Simulation summary

Task: estimate the r²SCAN result for Si at the Σ19(331)[1-10] STGB in fcc Al (one segregated atom for every 0.87 nm² of boundary) (remark: this method missed its lab check).
Answer: segregation energy from a substitutional site in bulk Al (negative if bound) (most stable site) -0.34 eV

Task: estimate the GGA-PBEsol result for Ga at the Al(111)/TiN(111) coincidence interface with Ti-terminated TiN (one impurity atom per 0.90 nm², near-coincidence match of 13:12 surface cells, in-plane rotation 16.1°, misfit accommodated by straining TiN -1.7% and -1.7%) (remark: not checked against measurements; an idealized interface, with no sites tried inside the TiN).
Answer: segregation energy from a substitutional site in bulk Al (negative if bound) (most stable site) -0.23 eV